## rock-salt ruthenium monohydride
DFT (r2SCAN) results
modulus of rigidity: 178 GPa
elastic modulus: 446 GPa
Poisson ratio (ν): 0.25
mass density: 10.8 g/cm³
bulk modulus: 298 GPa
universal elastic anisotropy (AU): 0.01

## Ba2Cu3O5 (space group Cmmm)
DFT (r2SCAN) results
C44: 23.3 GPa
C55: 43.0 GPa
C66: 84.5 GPa

## La2Ni4GeP3 (space group P4mm)
DFT (r2SCAN) results
CIELAB lightness L*: 74
a*: 7
CIELAB b*: 8
chroma in the CIE L*a*b* colour space: 10

## Yb(H2PO2)3 (space group C2/m)
r2SCAN+rVV10 results
VBM offset between the two spin channels: 0.34 eV
CBM offset between the two spin channels: 4.18 eV

## LaSb3Se6 (space group P21/m)
r2SCAN+rVV10 results
C44: 10.8 GPa
C55: 6.6 GPa
C66: 24.6 GPa
C15: 3.6 GPa
C25: 2.0 GPa
C35: -4.2 GPa

## Ca2GaRhO5 (space group Cmc2_1)
DFT (r2SCAN) results
C44: 54.1 GPa
C55: 38.7 GPa
C66: 60.6 GPa

## NbCuZn11 (space group C2/m)
DFT (r2SCAN) results
average QTAIM atomic volume of Nb: 17.8 Å^3
average QTAIM atomic volume of Cu: 12.8 Å^3
average QTAIM atomic volume of Zn: 13.8 Å^3

## CsYVS4 (space group P21/m)
r2SCAN+rVV10 results
Cs 5p orbital occupancy per atom: 6.0
occupied Cs 5p band center relative to the valence band maximum: -8.83 eV
Y 4d orbital occupancy per atom: 1.7
V 3d orbital occupancy per atom: 3.7
occupied V 3d band center relative to the valence band maximum: -3.10 eV
S 3p orbital occupancy per atom: 4.7

## RbTlGeOSe2 (space group C2/m)
hybrid DFT (HSE06) results
theoretical band gap: 2.71 eV

## CH6ClNO (space group Pbcm)
r2SCAN+rVV10 results
c-axis hole mass mh,c: 0.60 mₑ
hole effective mass along b: 5.5 mₑ
hole eff. mass (a direction): 7.1 mₑ

## La4PTe3 (space group Cmmm)
r2SCAN+rVV10 results
CIELAB lightness L*: 51
a*: -8
CIELAB b*: -8
chroma in the CIE L*a*b* colour space: 11

## CoSn2 (cobalt distannide) (space group Cmce)
DFT (r2SCAN) results
plasma frequency ωp: 2.18 eV
Fermi-surface rms average of vF: 3.25 ×10⁵ m/s
resistivity–mean free path product (ρλ): 37.5 ×10⁻¹⁶ Ω m²
ωp,min: 1.22 eV
maximum Drude plasma frequency: 2.78 eV
best-axis ρλ: 24.9 ×10⁻¹⁶ Ω m²

## La2Ti3O9 (space group P-1)
DFT (r2SCAN) results
non-SOC r2SCAN band gap: 3.07 eV

## Fe2PoCl8 (space group C2/m)
r2SCAN+U+rVV10 results
electron density-of-states effective mass: 1.6 mₑ
NC (300 K): 5e+19 cm⁻³
gap to the next-higher conduction band in the same spin channel: 0.24 eV
hole effective mass: 7.7 mₑ
valence-band density-of-states effective mass: 9.1 mₑ
effective valence band density of states (300 K): 6.9e+20 cm⁻³

## CaRu2GeC (space group Cmcm)
DFT (r2SCAN) results
density of states at the Fermi energy: 0.71 per eV per atom

## K4MgCl6 (space group R-3c)
r2SCAN+rVV10 results
average QTAIM atomic volume of K: 20.8 Å^3
average QTAIM atomic volume of Mg: 5.5 Å^3
average QTAIM atomic volume of Cl: 33.8 Å^3